magnesium zinc oxide (Mg2Zn3O5) (I4/mmm, tetragonal), +1% biaxial strain in the (001) plane by DFT-r2SCAN → lattice constant a 3.035 Å, lattice constant c 21.02 Å, density 5.568 g/cm³, mean distance to the nearest neighbour 2.098 Å, shortest distance from Zn to its first shell of neighbours 2.097 Å, longest distance from Zn to its first shell of neighbours 2.146 Å
AsCl2Br (P1) by HSE06+D3 → lattice constant a 4.637 Å, lattice constant b 5.745 Å, lattice constant c 6.499 Å, density 2.579 g/cm³, mean distance to the nearest neighbour 2.219 Å, shortest distance from As to its first shell of neighbours 2.178 Å